According to r2SCAN meta-GGA, an oxygen atom occupying a nitrogen lattice site paired with an interstitial fluorine atom (O$_\text{N}$–F$_\text{i}$) in wurtzite gallium(III) nitride (charge 0, Cs symmetry, local vibrational mode: the 2nd highest of 5, mostly of atoms other than the defect's O and F) (remark: may lie within the host's longitudinal optical band) has a proportion of the vibrational mode's kinetic energy carried by an N neighbour 2.35 Å away from the F of the defect (greater share of 2 such neighbours) of 0.38, a mode kinetic energy fraction on N at 2.35 Å from the defect F atom (lower value of 2 such neighbors) of 0.34 and a fraction of the mode's kinetic energy localized on the defect's F atom of 0.05.
According to r2SCAN meta-GGA, a titanium atom occupying a silicon lattice site paired with an interstitial fluorine atom (Ti$_\text{Si}$–F$_\text{i}$) in 4H-carborundum (4H polytype, charge +1, nearly C3v symmetry, local vibrational mode: the only one, mainly a stretch of C-F) (remark: may lie within the host's longitudinal optical band) has a fraction of the mode's kinetic energy localized on the defect's F atom of 0.50, a kinetic energy distribution (KED) fraction for one carbon atom 1.44 Å from the defect's fluorine of 0.34 and an inclination to the c axis of the motion of the fluorine atom in the defect of 1 °.